DFT results

rev-vdW-DF2 on r²SCAN+rVV10 geometries predicts that an isolated Cd atom on suspended single-layer h-BN containing a hexavacancy whose 6 edge atoms are each passivated by one H (remark: the same calculation in r2SCAN+rVV10 missed its lab check) has a binding energy (at its deepest site, against the free atom, positive if bound) of 0.12 eV, an energy relative to the free atom (at the transition state for passing through) of 1.76 eV, an energy relative to an adatom on the pristine sheet (at its deepest site) of 0.01 eV and an energy relative to an adatom on the pristine sheet (at the transition state for passing through) of 1.89 eV.
scalar-relativistic CCSD(T) predicts that a pair of neutral S and Pb atoms in vacuum (lowest electronic state obtained, classical binary collision, repulsive part of the potential only, energy in the centre-of-mass frame) (remark: not checked against measurements) has a momentum-transfer cross section (at 100 eV) of 4.49 Å², a momentum-transfer cross section (at 300 eV) of 2.76 Å², a momentum-transfer cross section (at 1000 eV) of 1.49 Å² and a momentum-transfer cross section (at 3000 eV) of 0.754 Å².
CCSD(T)//ωB97X-D3(BJ) gives the gas-phase dissociative ionization e⁻ + GaH(OMe) → GaH⁺ + OCH3 + 2 e⁻ (remark: not checked against measurements) a thermochemical threshold energy at 0 K of 10.85 eV.
LAK on r²SCAN geometries gives an H atom (neighbours In at 1.80 Å (which has 4 O), Zn at 1.93 Å (4 O); nearest O at 2.69 and 2.73 Å) at an O vacancy holding one H (charge -1; as H on metal; the missing O was bonded to 2 In and 2 Zn; nearest metals In at 2.0 Å, Zn at 2.0 Å, In at 2.5 Å, Zn at 2.8 Å and Ga at 3.6 Å) in amorphous InGaZnO4 (remark: such values missed their lab check, which had only other elements; a learned potential made the glass; it may ionize in a larger cell; metals trap two of the electrons, and in HSE06 such forms are almost never as stable as charge +1) a quadrupole coupling C_Q of ²H of 0.050 MHz and a field-gradient asymmetry η of 0.37.
TASK on r²SCAN geometries predicts that β-Ga2O3:Cl (C2/m, [Cl] = 6.3×10²⁰ cm⁻³, on 1.11% of O sites) (periodic array of neutral dopants, site beside 3 Ga (1 of them tetrahedral), at the undoped r2SCAN lattice, no spin-orbit coupling) (remark: the same calculation in HSE06 missed its lab check) has a computed change in the band gap (undoped host with as many electrons in jellium) of -0.024 eV, a rise of the absorption edge (undoped host with as many electrons in jellium) of 0.761 eV, an optical effective mass (undoped host with as many electrons in jellium) of 0.405 m_e and a unscreened plasma energy (undoped host with as many electrons in jellium) of 1.47 eV.
r²SCAN+rVV10//rev-vdW-DF2 gives the reaction H2O* → OH* + H* on Sc/Si-terminated ScSi(010) (axes c < a < b) (remark: not checked against measurements) a reaction energy (each species adsorbed separately) of -1.40 eV.
RPBE//rev-vdW-DF2 predicts that CH3OH adsorbed on Mo(321) (remark: the same calculation in rev-vdW-DF2 missed its lab check) has an adsorption energy (negative if bound) of -0.45 eV and a formation energy (against CH4(g), H2O(g) and H2(g)) of 0.84 eV.
PBE0-D3(BJ)//ωB97X-D3(BJ) gives the gas-phase dissociative electron attachment e⁻ + (SiH2O)3 → H5O3Si3⁻ (SMILES O1[SiH]O[SiH2]O[SiH2]1) + H (parent molecule: cyclotrisiloxane) (remark: not checked against measurements) a thermochemical threshold energy at 0 K of 2.19 eV.